Relaxed structures from a DFT study of one Ne atom in amorphous GeS2

They can include metastable forms, forms that only their symmetry keeps from distorting, and reference structures, such as a clean host or a free molecule. Many lattices were held, and may come from another functional. Learned potentials proposed many of the starting structures, and made any amorphous part.

A cell of the film with one added Ne (34 Ge, 1 Ne and 68 S atoms), relaxed in r2SCAN+rVV10:
103
Lattice="13.929 0.1517 0.3745 0.147 13.489 0.2666 0.3714 0.2651 14.7419" pbc="T T T"
S 8.29 0.5 0.301
Ge 8.747 6.333 0.492
Ge 6.323 1.312 0.694
S 1.34 10.862 0.925
S 12.021 2.149 0.97
S 3.11 2.828 1
S 10.069 7.819 1.516
S 4.704 5.828 1.721
Ge 2.668 6.734 1.794
S 13.163 8.413 2.151
S 8.321 5.034 2.272
S 1.058 0.757 2.622
Ge 0.917 9.462 2.598
S 1.293 5.226 2.692
Ge 12.789 1.079 2.776
S 5.995 1.882 2.836
S 11.839 12.635 2.79
S 11.865 5.044 2.858
Ge 10.004 6.242 3.097
S 2.819 8.451 3.203
Ge 13.38 6.565 3.363
S 7.234 8.89 3.359
S 4.9 11.752 4.141
S 10.709 9.831 4.247
S 8.182 12.487 4.226
Ge 6.212 13.553 4.343
S 6.03 7.578 4.384
S 3.096 3.02 4.464
S 0.44 10.616 4.464
Ge 1.367 1.641 4.649
Ge 6.868 10.732 4.563
Ge 12.254 11.389 4.582
S 11.992 1.825 4.752
S 9.624 6.754 5.236
S 13.479 3.03 5.48
S 13.315 7.206 5.497
Ge 11.32 8.165 5.572
S 5.815 1.055 6.079
S 5.423 4.758 6.111
S 2.134 13.339 6.097
Ge 3.394 3.885 6.489
S 11.699 12.435 6.499
Ge 6.231 8.129 6.577
S 7.235 10.095 6.682
S 1.919 5.531 6.827
Ge 3.807 0.555 6.915
S 4.106 8.61 7.143
S 11.284 8.637 7.746
S 9.627 3.919 7.78
S 7.445 6.882 8.006
Ge 11.629 10.807 8.007
S 3.199 2.361 8.108
Ge 3.095 6.92 8.144
Ge 6.066 5.148 8.205
S 4.5 12.166 8.229
S 8.411 0.452 8.964
S 13.738 10.854 9.016
S 11.999 0.784 9.293
Ge 8.535 2.643 9.259
S 12.747 4.473 9.304
S 1.479 7.945 9.326
S 6.421 3.294 9.39
S 4.37 5.728 9.511
S 10.155 11.021 9.619
Ge 10.581 4.635 9.676
Ge 13.761 12.877 9.703
Ge 3.169 11.806 9.971
S 9.917 6.663 10.29
S 1.604 13.467 10.285
S 1.711 4.566 10.443
Ge 10.297 13.119 10.392
Ge 2.569 9.458 10.565
S 4.568 8.653 10.988
S 9.739 3.093 11.07
Ge 13.503 4.619 11.405
Ne 7.17 5.68 11.597
S 7.488 10.091 11.651
S 4.469 12.322 11.73
S 3.758 2.229 12.103
Ge 5.348 10.325 12.227
S 12.877 2.647 12.297
S 13.052 6.613 12.302
Ge 10.83 6.798 12.33
Ge 2.686 4.162 12.384
S 1.371 10.006 12.39
S 10.508 13.13 12.534
S 4.281 5.594 12.938
S 10.637 8.928 12.928
Ge 8.221 12.91 13.412
Ge 8.514 9.412 13.539
S 10.101 5.256 13.763
S 1.099 4.38 13.953
S 1.4 0.593 14.068
Ge 3.464 1.505 14.179
Ge 14.034 2.561 14.21
Ge 2.635 9.677 14.224
S 7.388 7.628 14.307
S 6.795 3.571 14.387
S 4.851 10.027 14.375
S 2.154 7.55 14.571
Ge 4.869 4.559 14.836
S 8.643 11.085 14.913
S 5.239 13.594 14.998

A cell of the film with one added Ne (34 Ge, 1 Ne and 68 S atoms), relaxed in r2SCAN+rVV10:
103
Lattice="13.929 0.1517 0.3745 0.147 13.489 0.2666 0.3714 0.2651 14.7419" pbc="T T T"
S 8.317 0.53 0.367
Ge 8.733 6.291 0.536
Ge 6.331 1.312 0.729
S 1.254 10.828 0.935
S 12.023 2.131 0.977
S 3.1 2.812 1.013
S 10.073 7.77 1.545
S 4.677 5.816 1.749
Ge 2.639 6.714 1.83
S 13.13 8.362 2.189
S 8.312 4.998 2.32
S 1.023 0.69 2.648
Ge 0.865 9.441 2.627
Ge 12.758 1.044 2.784
S 1.287 5.2 2.75
S 11.786 12.612 2.8
S 5.961 1.851 2.87
S 11.857 5 2.921
Ge 10.001 6.206 3.136
S 2.781 8.448 3.224
S 7.122 8.793 3.259
Ge 13.366 6.529 3.417
S 4.82 11.71 4.08
S 8.11 12.393 4.139
S 5.963 7.471 4.329
S 10.675 9.799 4.268
Ge 6.161 13.484 4.323
S 3.046 2.938 4.488
S 0.382 10.602 4.489
Ge 6.776 10.646 4.452
Ge 12.195 11.378 4.601
Ge 1.325 1.557 4.681
S 11.948 1.79 4.755
S 9.612 6.738 5.267
S 13.446 2.956 5.519
S 13.3 7.191 5.546
Ge 11.305 8.153 5.609
S 5.803 0.953 6.08
S 5.379 4.646 6.105
S 2.112 13.262 6.136
Ge 3.347 3.81 6.507
Ge 6.207 8.033 6.512
S 11.614 12.424 6.514
S 7.173 10.021 6.562
Ge 3.795 0.487 6.936
S 1.895 5.472 6.864
S 4.108 8.543 7.148
S 9.632 3.86 7.816
S 11.255 8.646 7.78
S 7.446 6.73 7.877
Ge 11.678 10.805 8.03
S 3.185 2.292 8.133
Ge 6.044 5.047 8.185
Ge 3.096 6.865 8.162
S 4.511 12.117 8.274
S 13.865 10.887 8.864
S 8.476 0.373 9.03
Ne 8.162 9.203 9.146
S 12.072 0.801 9.318
Ge 8.548 2.573 9.291
S 12.721 4.491 9.337
S 1.498 7.913 9.35
S 6.431 3.234 9.426
S 4.391 5.687 9.522
Ge 10.553 4.598 9.722
Ge 13.823 12.87 9.663
S 10.41 11.014 9.812
Ge 3.182 11.769 10.017
S 1.626 13.426 10.336
S 9.811 6.596 10.354
S 1.702 4.561 10.464
Ge 10.401 13.141 10.477
Ge 2.588 9.42 10.595
S 4.595 8.635 11.04
S 9.75 3.027 11.103
Ge 13.493 4.613 11.434
S 7.478 10.152 11.808
S 4.456 12.297 11.791
S 3.759 2.22 12.115
S 12.884 2.633 12.317
S 13.011 6.603 12.323
Ge 5.324 10.306 12.319
Ge 2.691 4.155 12.398
Ge 10.783 6.766 12.367
S 1.358 9.957 12.404
S 10.579 13.171 12.624
S 4.296 5.582 12.949
S 10.616 8.896 12.978
Ge 8.284 12.91 13.491
Ge 8.521 9.416 13.657
S 10.08 5.214 13.804
S 1.102 4.37 13.968
S 1.411 0.576 14.085
Ge 3.475 1.493 14.192
Ge 14.044 2.545 14.227
Ge 2.583 9.637 14.261
S 6.795 3.576 14.431
S 7.385 7.608 14.351
S 4.793 9.992 14.452
S 2.117 7.506 14.605
Ge 4.858 4.551 14.86
S 8.72 11.091 15.021
S 5.262 13.59 15.001

A cell of the film with one added Ne (34 Ge, 1 Ne and 68 S atoms), relaxed in r2SCAN+rVV10:
103
Lattice="14.9965 0.2922 0.1177 0.3114 13.8391 -0.1146 0.1406 -0.1104 13.7035" pbc="T T T"
S 11.938 0.326 0.217
S 3.327 3.675 0.444
Ge 11.654 5.257 0.369
Ge 1.729 1.66 0.55
S 12.537 10.399 0.494
S 1.528 9.996 0.649
S 6.189 5.635 0.811
S 8.559 1.924 0.914
S 9.626 5.519 1.199
S 3.189 13.86 1.172
Ge 12.356 12.386 1.415
Ge 14.943 4.857 1.48
Ge 10.384 0.909 1.705
S 15.05 2.664 1.915
Ge 4.829 4.365 2.031
S 4.938 8.924 2.134
Ge 9.312 3.578 2.218
S 12.964 5.517 2.178
S 14.316 12.622 2.481
S 1.446 5.634 2.622
Ge 5.984 7.018 2.58
S 10.482 12.743 2.571
S 6.074 12.282 2.736
S 5.186 2.29 2.753
S 14.207 8.823 2.89
S 8.366 9.314 2.86
S 11.078 2.537 3.071
Ge 6.35 10.171 3.328
S 7.889 7.494 3.687
S 8.002 4.336 3.838
S 4.592 5.72 3.772
Ge 14.244 10.861 3.846
Ge 0.303 7.011 3.977
Ge 6.695 2.634 4.366
S 7.865 0.759 4.553
Ge 6.584 13.071 4.772
S 1.008 11.098 4.94
S 12.306 11.086 4.892
S 12.091 7.256 5.216
S 1.999 7.642 5.277
S 13.847 6.307 5.535
S 6.054 10.057 5.552
S 4.687 13.702 5.765
S 7.547 11.422 5.926
Ge 12.344 9.284 6.193
S 1.341 1.315 6.264
S 5.903 3.35 6.325
Ge 1.032 9.355 6.31
S 9.482 3.044 6.548
S 12.879 2.523 6.623
S 10.369 9.823 7.085
S 2.81 4.515 7.224
Ge 7.56 2.602 7.617
S 9.322 6.316 7.59
S 14.125 9.257 7.569
S 2.559 10.169 7.682
Ge 14.566 1.576 7.763
Ge 11.076 2.298 7.897
Ge 2.249 2.472 7.947
Ge 5.1 0.048 7.997
S 14.435 13.271 8.088
S 7.292 0.466 8.169
S 10.494 0.255 8.489
Ge 9.835 8.269 8.555
S 4.592 7.232 8.871
S 5.332 11.957 9.004
S 3.896 1.532 9.141
Ge 3.03 5.655 9.121
Ge 2.868 8.61 9.241
S 0.443 2.536 9.264
Ge 9.258 5.032 9.407
S 1.289 7.027 9.442
S 7.458 3.735 9.53
S 7.904 8.861 9.454
Ge 12.661 13.485 9.483
S 11.223 3.867 9.575
S 11.601 7.969 9.864
S 12.385 11.459 10.234
Ge 14.79 11.209 10.302
S 8.652 12.301 10.743
S 12.94 1.369 10.825
S 3.322 4.184 10.78
S 3.051 9.988 10.98
Ge 6.399 12.417 10.977
Ge 8.254 10.165 11.238
S 9.018 5.854 11.469
Ge 10.902 2.298 11.58
Ge 10.523 7.486 11.729
S 14.854 8.923 11.936
S 1.814 1.312 12.129
S 6.211 10.432 12.053
S 5.361 0.305 12.176
S 15.034 12.524 12.306
Ne 6.6 3.246 12.529
Ge 2.022 8.735 12.495
Ge 3.478 13.184 12.494
Ge 2.569 5.106 12.677
S 9.58 9.228 12.748
S 0.377 4.913 12.867
S 3.494 7.097 12.941
S 12.457 3.386 12.994
S 12.222 7.082 13.071
Ge 14.739 10.678 13.411

A cell of the film with one added Ne (34 Ge, 1 Ne and 68 S atoms), relaxed in r2SCAN+rVV10:
103
Lattice="14.9965 0.2922 0.1177 0.3114 13.8391 -0.1146 0.1406 -0.1104 13.7035" pbc="T T T"
S 11.95 0.332 0.216
S 3.335 3.665 0.435
Ge 11.656 5.253 0.376
Ge 1.74 1.659 0.543
S 12.549 10.403 0.481
S 1.538 9.996 0.644
S 6.203 5.578 0.791
S 8.56 1.929 0.912
S 9.636 5.52 1.221
S 3.21 13.862 1.157
Ge 12.36 12.386 1.408
Ge 14.95 4.847 1.492
Ge 10.388 0.91 1.699
S 15.06 2.652 1.914
Ge 4.829 4.345 2.033
S 4.969 8.911 2.082
Ge 9.312 3.573 2.227
S 12.969 5.505 2.185
Ge 6.002 6.999 2.542
S 14.313 12.619 2.488
S 1.45 5.625 2.636
S 10.482 12.74 2.558
S 6.076 12.271 2.731
S 5.167 2.277 2.781
S 14.207 8.819 2.89
S 8.382 9.305 2.861
S 11.078 2.527 3.077
Ge 6.359 10.155 3.31
S 7.895 7.479 3.669
S 7.996 4.326 3.847
S 4.599 5.729 3.751
Ge 14.237 10.855 3.852
Ge 0.302 7.009 3.982
Ge 6.689 2.624 4.381
S 7.857 0.748 4.563
Ge 6.576 13.056 4.772
S 1 11.098 4.945
S 12.299 11.076 4.897
S 12.09 7.248 5.23
S 1.999 7.644 5.279
S 13.849 6.303 5.542
S 6.044 10.036 5.532
S 4.68 13.689 5.766
S 7.534 11.4 5.92
S 1.327 1.33 6.247
Ge 12.34 9.278 6.205
S 5.892 3.349 6.337
Ge 1.032 9.356 6.316
S 12.86 2.537 6.624
S 9.459 3.05 6.562
S 10.363 9.818 7.096
S 2.8 4.525 7.217
Ge 7.543 2.605 7.639
S 9.294 6.319 7.613
S 14.126 9.254 7.578
S 2.568 10.18 7.675
Ge 14.554 1.586 7.751
Ge 11.059 2.296 7.9
Ge 2.24 2.479 7.935
Ge 5.092 0.044 7.999
S 14.43 13.279 8.072
S 7.283 0.465 8.175
S 10.487 0.248 8.482
Ge 9.819 8.272 8.574
S 4.608 7.233 8.857
S 5.338 11.964 9.027
S 3.88 1.531 9.132
Ge 3.036 5.665 9.113
Ge 2.894 8.622 9.233
S 0.435 2.541 9.252
Ge 9.234 5.032 9.428
S 1.308 7.051 9.432
S 7.892 8.871 9.477
Ge 12.659 13.488 9.471
S 7.438 3.728 9.563
S 11.193 3.857 9.584
S 11.585 7.979 9.881
S 12.396 11.463 10.229
Ne 13.8 5.605 10.268
Ge 14.801 11.221 10.295
S 8.677 12.308 10.744
S 12.934 1.372 10.816
S 3.313 4.189 10.771
S 3.077 9.99 10.98
Ge 6.426 12.45 10.985
Ge 8.256 10.178 11.256
S 9.013 5.855 11.491
Ge 10.894 2.283 11.59
Ge 10.514 7.491 11.75
S 14.869 8.927 11.926
S 1.823 1.318 12.12
S 6.224 10.479 12.086
S 5.393 0.357 12.161
S 15.049 12.531 12.301
Ge 2.037 8.737 12.488
Ge 3.516 13.21 12.474
Ge 2.577 5.106 12.677
S 9.574 9.234 12.769
S 0.387 4.912 12.883
S 3.504 7.095 12.943
S 12.455 3.389 12.989
S 12.218 7.084 13.086
Ge 14.752 10.682 13.401

A cell of the film with one added Ne (34 Ge, 1 Ne and 68 S atoms), relaxed in r2SCAN+rVV10:
103
Lattice="14.9965 0.2922 0.1177 0.3114 13.8391 -0.1146 0.1406 -0.1104 13.7035" pbc="T T T"
S 11.95 0.337 0.219
S 3.332 3.667 0.435
Ge 11.653 5.253 0.375
Ge 1.74 1.659 0.543
S 12.548 10.409 0.481
S 1.539 10.002 0.645
S 6.201 5.579 0.792
S 8.559 1.932 0.915
S 9.633 5.522 1.219
S 3.209 13.864 1.16
Ge 12.36 12.391 1.41
Ge 14.947 4.851 1.474
Ge 10.388 0.914 1.702
S 15.058 2.657 1.909
Ge 4.826 4.347 2.033
S 4.969 8.914 2.082
Ge 9.311 3.577 2.229
S 12.97 5.507 2.179
Ge 6 7.001 2.542
S 14.314 12.623 2.49
S 1.45 5.632 2.614
S 10.482 12.745 2.562
S 6.079 12.273 2.729
S 5.165 2.28 2.784
S 14.204 8.824 2.88
S 8.382 9.305 2.86
S 11.078 2.534 3.078
Ge 6.359 10.158 3.309
S 7.894 7.48 3.669
S 7.996 4.33 3.85
S 4.595 5.732 3.75
Ge 14.236 10.857 3.85
Ge 0.301 7.011 3.964
Ge 6.689 2.627 4.383
S 7.859 0.751 4.563
Ge 6.578 13.058 4.77
S 0.999 11.093 4.945
S 12.298 11.074 4.896
S 12.084 7.245 5.213
S 1.994 7.639 5.271
S 13.844 6.297 5.513
S 6.045 10.038 5.532
S 4.683 13.69 5.766
S 7.536 11.402 5.919
Ge 12.338 9.27 6.196
S 1.33 1.328 6.254
S 5.896 3.349 6.341
Ge 1.029 9.348 6.312
S 12.866 2.54 6.635
S 9.464 3.05 6.566
S 10.363 9.811 7.092
S 2.8 4.524 7.221
Ge 7.548 2.602 7.641
S 9.291 6.315 7.615
S 14.122 9.242 7.572
S 2.56 10.171 7.676
Ge 14.559 1.583 7.76
Ge 11.064 2.301 7.908
Ge 2.245 2.477 7.94
Ge 5.096 0.043 7.999
S 14.428 13.276 8.075
S 7.287 0.461 8.172
S 10.488 0.255 8.491
Ge 9.818 8.269 8.573
Ne 13.769 5.67 8.713
S 4.608 7.233 8.86
S 5.339 11.963 9.026
S 3.888 1.531 9.133
Ge 3.04 5.661 9.117
Ge 2.892 8.618 9.239
S 0.445 2.533 9.262
Ge 9.233 5.031 9.433
S 1.31 7.044 9.45
S 7.892 8.871 9.476
Ge 12.66 13.488 9.477
S 7.444 3.718 9.568
S 11.198 3.865 9.591
S 11.584 7.972 9.881
S 12.393 11.462 10.232
Ge 14.799 11.219 10.296
S 8.676 12.307 10.745
S 12.938 1.372 10.82
S 3.323 4.187 10.774
S 3.076 9.991 10.981
Ge 6.426 12.448 10.985
Ge 8.256 10.177 11.255
S 9.005 5.858 11.493
Ge 10.898 2.285 11.589
Ge 10.511 7.489 11.75
S 14.868 8.93 11.931
S 1.825 1.316 12.121
S 6.224 10.477 12.084
S 5.394 0.354 12.164
S 15.05 12.533 12.299
Ge 2.035 8.74 12.492
Ge 3.517 13.208 12.478
Ge 2.573 5.105 12.674
S 9.574 9.234 12.769
S 0.38 4.909 12.861
S 3.499 7.095 12.944
S 12.455 3.387 12.992
S 12.217 7.083 13.082
Ge 14.753 10.687 13.403

A cell of the film with one added Ne (34 Ge, 1 Ne and 68 S atoms), relaxed in r2SCAN+rVV10:
103
Lattice="14.9965 0.2922 0.1177 0.3114 13.8391 -0.1146 0.1406 -0.1104 13.7035" pbc="T T T"
S 11.956 0.328 0.221
S 3.328 3.663 0.436
Ge 11.656 5.242 0.372
Ge 1.733 1.658 0.536
S 12.567 10.407 0.474
S 1.553 10.013 0.64
S 6.179 5.594 0.791
S 8.558 1.91 0.912
S 9.625 5.5 1.197
S 3.198 13.861 1.154
Ge 12.37 12.383 1.413
Ge 14.946 4.849 1.483
Ge 10.39 0.901 1.701
S 15.052 2.653 1.904
Ge 4.819 4.347 2.035
S 4.883 8.909 2.092
Ge 9.307 3.563 2.219
S 12.968 5.505 2.183
Ne 11.033 8.237 2.377
Ge 5.963 7.016 2.539
S 14.324 12.617 2.491
S 1.457 5.617 2.626
S 10.49 12.731 2.563
S 5.996 12.294 2.741
S 5.167 2.28 2.78
S 8.282 9.371 2.835
S 14.248 8.814 2.889
S 11.073 2.524 3.077
Ge 6.256 10.175 3.314
S 7.863 7.525 3.636
S 7.996 4.329 3.836
S 4.591 5.722 3.76
Ge 14.257 10.85 3.852
Ge 0.33 7.001 3.986
Ge 6.69 2.628 4.379
S 7.844 0.74 4.559
Ge 6.548 13.063 4.775
S 1.013 11.101 4.95
S 12.308 11.052 4.883
S 12.125 7.218 5.256
S 2.025 7.649 5.279
S 5.976 10.05 5.541
S 13.896 6.295 5.564
S 4.667 13.706 5.787
S 7.496 11.389 5.907
Ge 12.355 9.263 6.204
S 1.332 1.332 6.256
S 5.901 3.351 6.338
Ge 1.045 9.354 6.315
S 12.866 2.539 6.623
S 9.466 3.047 6.559
S 10.373 9.805 7.08
S 2.812 4.519 7.221
Ge 7.552 2.601 7.637
S 9.295 6.316 7.608
S 14.139 9.26 7.578
S 2.569 10.174 7.686
Ge 14.558 1.593 7.756
Ge 11.068 2.306 7.903
Ge 2.243 2.479 7.944
Ge 5.093 0.048 8.014
S 14.433 13.284 8.071
S 7.286 0.463 8.175
S 10.492 0.259 8.491
Ge 9.83 8.268 8.568
S 4.605 7.228 8.863
S 5.342 11.965 9.037
S 3.881 1.533 9.148
Ge 3.037 5.657 9.119
Ge 2.886 8.611 9.24
S 0.437 2.549 9.258
Ge 9.245 5.032 9.425
S 1.301 7.034 9.442
S 7.906 8.873 9.474
Ge 12.665 13.49 9.474
S 7.456 3.719 9.564
S 11.216 3.873 9.582
S 11.6 7.967 9.869
S 12.403 11.464 10.229
Ge 14.81 11.225 10.29
S 8.684 12.307 10.749
S 12.944 1.373 10.817
S 3.321 4.186 10.778
S 3.085 9.984 10.981
Ge 6.434 12.445 10.994
Ge 8.27 10.175 11.258
S 9.014 5.862 11.483
Ge 10.906 2.291 11.58
Ge 10.53 7.485 11.739
S 14.876 8.936 11.928
S 1.827 1.318 12.113
S 6.238 10.471 12.09
S 5.4 0.35 12.173
S 15.061 12.542 12.292
Ge 2.042 8.739 12.493
Ge 3.517 13.208 12.473
Ge 2.571 5.104 12.678
S 9.597 9.23 12.763
S 0.379 4.917 12.872
S 3.501 7.092 12.947
S 12.463 3.374 12.996
S 12.232 7.065 13.07
Ge 14.767 10.696 13.396

A cell of the film with one added Ne (34 Ge, 1 Ne and 68 S atoms), relaxed in r2SCAN+rVV10:
103
Lattice="14.9965 0.2922 0.1177 0.3114 13.8391 -0.1146 0.1406 -0.1104 13.7035" pbc="T T T"
S 11.957 0.348 0.219
S 3.34 3.679 0.432
Ge 11.676 5.273 0.365
Ge 1.743 1.67 0.527
S 12.557 10.427 0.515
S 1.547 10.007 0.667
S 6.21 5.6 0.781
S 8.572 1.959 0.904
S 3.214 13.874 1.142
S 9.65 5.55 1.195
Ge 12.378 12.417 1.432
Ge 14.958 4.867 1.477
Ge 10.397 0.94 1.698
S 15.066 2.67 1.899
Ge 4.843 4.359 2.02
S 4.962 8.922 2.098
Ge 9.324 3.611 2.212
S 12.983 5.529 2.178
Ge 6.012 7.014 2.538
S 14.345 12.651 2.49
S 1.464 5.644 2.618
S 10.503 12.779 2.582
S 6.079 12.291 2.719
S 5.193 2.292 2.764
S 8.385 9.335 2.8
S 14.232 8.847 2.899
S 11.09 2.568 3.063
Ge 6.368 10.176 3.295
S 7.929 7.509 3.622
S 4.611 5.734 3.741
S 8.011 4.354 3.84
Ge 14.281 10.887 3.855
Ge 0.33 7.028 3.975
Ge 6.714 2.641 4.364
S 7.883 0.764 4.541
Ge 6.599 13.076 4.755
S 1.052 11.114 4.942
S 12.344 11.116 4.9
S 12.121 7.281 5.217
S 2.029 7.654 5.273
S 13.874 6.329 5.537
S 6.084 10.052 5.52
S 4.706 13.705 5.756
S 7.57 11.424 5.898
S 1.37 1.361 6.231
Ge 12.376 9.308 6.195
S 5.922 3.34 6.328
Ne 6.309 6.69 6.327
Ge 1.069 9.368 6.311
S 9.504 3.055 6.543
S 12.9 2.546 6.6
S 10.401 9.843 7.086
S 2.857 4.555 7.225
Ge 7.589 2.61 7.62
S 9.391 6.32 7.585
S 14.159 9.282 7.57
Ge 14.597 1.606 7.732
S 2.596 10.177 7.687
Ge 11.107 2.31 7.884
Ge 2.276 2.507 7.923
Ge 5.122 0.064 7.986
S 14.482 13.301 8.065
S 7.317 0.474 8.163
S 10.537 0.265 8.479
Ge 9.881 8.278 8.551
S 4.613 7.258 8.948
S 5.356 11.979 9.004
S 3.912 1.549 9.122
Ge 3.047 5.681 9.135
S 0.467 2.571 9.234
Ge 2.881 8.631 9.264
Ge 9.297 5.042 9.404
S 1.299 7.049 9.442
S 7.942 8.865 9.439
S 7.492 3.749 9.534
Ge 12.714 13.505 9.466
S 11.257 3.87 9.57
S 11.65 7.987 9.857
S 12.433 11.482 10.226
Ge 14.834 11.228 10.323
S 8.693 12.316 10.71
S 12.983 1.386 10.818
S 3.324 4.194 10.779
S 3.065 10.015 10.998
Ge 6.444 12.449 10.962
Ge 8.288 10.182 11.216
S 9.061 5.876 11.46
Ge 10.935 2.298 11.568
Ge 10.569 7.507 11.72
S 14.869 8.958 11.943
S 6.252 10.466 12.043
S 1.834 1.331 12.104
S 5.41 0.348 12.155
S 15.062 12.548 12.329
Ge 2.038 8.756 12.509
Ge 3.523 13.219 12.459
Ge 2.582 5.12 12.677
S 9.624 9.257 12.724
S 0.39 4.934 12.867
S 3.507 7.111 12.943
S 12.479 3.405 12.985
S 12.252 7.104 13.08
Ge 14.758 10.704 13.432

A cell of the film with one added Ne (34 Ge, 1 Ne and 68 S atoms), relaxed in r2SCAN+rVV10:
103
Lattice="14.9965 0.2922 0.1177 0.3114 13.8391 -0.1146 0.1406 -0.1104 13.7035" pbc="T T T"
S 11.948 0.3 0.232
S 3.217 3.6 0.447
Ge 11.622 5.236 0.418
Ge 1.628 1.626 0.524
S 12.556 10.387 0.533
S 6.021 5.53 0.675
S 1.513 9.904 0.675
S 8.534 1.851 0.891
S 3.091 13.825 1.14
S 9.563 5.46 1.171
Ge 14.883 4.841 1.519
Ge 12.381 12.375 1.452
Ge 10.371 0.869 1.7
S 14.958 2.635 1.901
Ge 4.755 4.263 2
S 4.665 8.898 2.067
Ge 9.257 3.52 2.19
S 12.91 5.489 2.246
Ge 5.767 6.993 2.383
S 8.114 9.3 2.514
S 14.346 12.618 2.512
S 10.498 12.715 2.597
S 1.396 5.589 2.674
S 5.901 12.28 2.709
S 5.128 2.206 2.754
S 14.208 8.83 2.971
S 11.03 2.51 3.065
Ge 6.159 10.137 3.195
S 7.712 7.466 3.356
S 4.53 5.664 3.698
S 7.924 4.288 3.784
Ge 14.297 10.879 3.907
Ge 0.323 7.016 4.039
Ge 6.656 2.567 4.349
S 7.823 0.686 4.537
Ge 6.536 12.994 4.743
S 1.101 11.109 4.949
S 12.383 11.141 4.989
Ne 9.562 8.503 5.103
S 2.068 7.648 5.275
S 12.166 7.327 5.399
S 6.014 9.953 5.434
S 13.915 6.367 5.681
S 7.54 11.29 5.783
S 4.679 13.621 5.808
S 1.339 1.366 6.207
S 5.875 3.303 6.306
Ge 1.151 9.375 6.334
Ge 12.447 9.381 6.343
S 9.467 3.055 6.525
S 12.861 2.557 6.582
S 2.866 4.528 7.23
S 10.585 10.035 7.388
Ge 7.555 2.62 7.61
S 9.362 6.429 7.613
Ge 14.564 1.621 7.708
S 14.273 9.338 7.651
S 2.714 10.156 7.685
Ge 11.072 2.319 7.874
Ge 2.254 2.486 7.911
Ge 5.117 0.035 8.024
S 14.459 13.321 8.054
S 7.304 0.488 8.188
S 10.523 0.273 8.498
Ge 9.931 8.344 8.647
S 4.66 7.19 8.948
S 3.848 1.489 9.137
Ge 3.059 5.642 9.147
S 5.404 11.964 9.065
S 0.436 2.586 9.206
Ge 2.95 8.599 9.264
Ge 9.276 5.09 9.397
S 1.337 7.046 9.422
S 7.453 3.81 9.495
S 7.979 8.919 9.514
Ge 12.713 13.527 9.479
S 11.223 3.892 9.551
S 11.68 7.922 9.947
S 12.48 11.514 10.286
Ge 14.881 11.282 10.36
S 12.967 1.414 10.828
S 3.251 4.137 10.789
S 8.696 12.368 10.826
S 3.105 9.964 11.018
Ge 6.44 12.478 11.043
Ge 8.298 10.224 11.3
S 9.037 5.87 11.479
Ge 10.912 2.314 11.569
Ge 10.551 7.489 11.787
S 14.846 8.979 11.888
S 1.747 1.302 12.095
S 6.261 10.494 12.129
S 5.35 0.37 12.203
S 15.093 12.546 12.41
Ge 2.011 8.708 12.486
Ge 3.459 13.203 12.456
Ge 2.507 5.066 12.687
S 9.64 9.266 12.779
S 0.313 4.944 12.91
S 3.465 7.047 12.904
S 12.45 3.401 12.999
S 12.196 7.095 13.196
Ge 14.749 10.671 13.445

A cell of the film with one added Ne (34 Ge, 1 Ne and 68 S atoms), relaxed in r2SCAN+rVV10:
103
Lattice="14.6854 0.0583 -0.0755 0.0581 14.6414 -0.42 -0.0757 -0.42 13.9816" pbc="T T T"
Ge 13.587 11.756 -0.195
S 0.355 10.082 0.057
S 9.804 14.102 0.446
S 7.561 11.14 0.503
Ge 7.58 13.348 0.526
S 8.095 6.05 0.551
S 14.556 13.577 0.639
S 11.722 10.986 0.839
Ge 7.434 3.956 0.944
Ge 1.592 7.253 1.125
S 3.051 8.95 1.117
S 9.304 3.018 1.805
Ge 10.895 12.658 1.961
S 2.392 5.381 2.05
S 3.207 12.221 2.072
S 5.617 3.856 2.223
Ge 8.961 0.969 2.539
Ge 7.732 7.004 2.54
S 5.613 7.612 2.487
S 14.618 7.675 2.49
Ge 1.11 12.868 2.481
S 6.939 0.054 2.624
Ge 8.033 10.6 2.629
S 9.173 8.697 2.71
Ge 2.471 10.24 2.847
S 12.218 14.038 3.04
S 0.425 10.968 3.441
Ge 0.761 5.766 3.525
S 9.481 12.031 3.54
S 13.945 4.199 3.699
S 6.235 11.011 3.84
S 0.873 0.198 3.964
S 4.633 14.22 4.076
Ge 6.495 4.337 4.204
S 8.337 5.587 4.158
Ge 5.402 8.972 4.248
Ge 10.516 0.602 4.428
S 3.262 9.335 4.735
S 7.214 2.429 5.141
S 11.526 2.427 5.161
Ge 2.642 0.359 5.291
S 4.879 5.283 5.422
Ge 5.29 1.375 5.635
S 3.353 2.486 5.573
S 1.347 5.945 5.668
Ge 14.284 4.625 5.867
S 6.547 8.522 6.077
S 11.873 11.608 6.15
S 14.014 8.567 6.265
S 9.717 -0.114 6.384
S 10.287 8.288 6.392
S 12.419 5.424 6.764
Ge 6.159 6.442 6.823
Ge 12.237 9.452 6.828
S 2.224 14.125 6.857
S 0.188 2.692 6.972
Ge 11.319 1.298 7.112
S 8.15 5.606 7.388
S 4.836 11.664 7.37
S 13.204 0.165 7.53
S 5.895 0.602 7.618
S 8.681 11.101 7.718
Ge 4.299 13.83 7.673
Ge 12.538 12.814 7.853
Ge 9.617 9.151 8.296
S 3.132 10.942 8.258
S 14.566 12.03 8.501
S 10.522 2.626 8.681
Ge 11.901 4.404 8.691
S 5.327 6.622 8.887
Ge 0.632 3.371 9.042
S 2.195 4.985 9.149
S 11.666 9.6 9.146
Ge 7.515 6.357 9.377
Ge 9.211 12.355 9.439
S 11.071 13.556 9.388
S 7.471 13.751 9.587
S 10.743 5.963 9.696
Ge 12.712 7.332 9.76
S 8.334 8.354 9.935
S 4.104 14.019 9.902
S 1.512 1.58 10.049
S 5.117 2.914 10.015
S 13.575 4.132 10.146
Ge 3.56 11.886 10.261
S 0.566 9.043 10.409
Ge 0.101 11.227 10.658
Ge 3.332 4.009 10.803
S 5.353 10.758 11.018
S 8.019 5.02 11.083
Ge 6.893 12.342 11.205
S 8.902 11.372 11.453
Ge 6.114 4.053 11.633
S 12.942 11.845 11.714
S 1.878 12.099 11.716
S 1.919 2.587 11.803
S 12.412 7.768 12.088
S 4.39 5.342 12.27
Ge 14.503 8.299 12.308
S 6.299 13.713 12.885
S 1.062 6.437 12.961
S 6.788 2.474 13.082
Ne 9.296 8.268 13.163
